First-principles data

cubic Cu4Al(100) (P213) was studied in r2SCAN, where its surface energy γ equals 1.81 J/m².
AuSi31 (Cm) was studied in r2SCAN, where its total magnetic moment per atom equals 0.00 μB/atom.
orthorhombic BaPdIn(011) (Pbcm) was studied in r2SCAN, where its workfunction equals 2.76 eV.
Within r2SCAN, tetragonal TaNb4W4 (I4/mmm) is found to have a shear modulus of 63 GPa and a Young's modulus of elasticity of 172 GPa.
monoclinic Pb2SiSe4 (P21/c) was studied in HSE06, where its calculated smallest valence-to-conduction band separation at the same k-point equals 2.45 eV and its calculated band-gap energy (incl. SOC) equals 2.16 eV.
Cr_Ga in cubic La3Ga5O12 (Ia-3d) was studied in the study of a defect (r2SCAN, against HSE06's band edges), where its defect formation energy E_f (E_F at midgap, most favorable chemical potentials) equals 0.04 eV and its mid-gap defect formation energy minimised over sites and allowed chemical potentials equals 0.04 eV.
Within HSE06, rhombohedral ScSbTe3 (R3m) is found to have a calculated energy band gap of 0.95 eV.
Within LDA, PdSn2 (I41/acd) is found to have a bulk modulus B of 105 GPa.
Within r2SCAN+rVV10, L10 CuAu(101) is found to have a workfunction of 5.05 eV.
trigonal BaMg2N2(10-11) (P-3m1) was studied in r2SCAN, where its VBM depth below vacuum equals 2.54 eV.
Within r2SCAN, rhombohedral Y2CoRu3 (R-3m) is found to have a mass per unit volume of 8.72 g/cm3, an energy above the convex hull of competing phases of 12 meV per atom, a cohesive energy of the solid of 5.57 eV atom⁻¹ and a density of states at the Fermi level of 0.66 per eV per atom.
tetragonal Pd3Al2 (I4/mmm) was studied in r2SCAN, where its mass per unit volume equals 8.67 g/cm3, its energy above the convex hull of competing phases equals 18 meV per atom, its cohesive energy of the solid equals 4.75 eV atom⁻¹ and its density of states at the Fermi level equals 0.30 per eV per atom.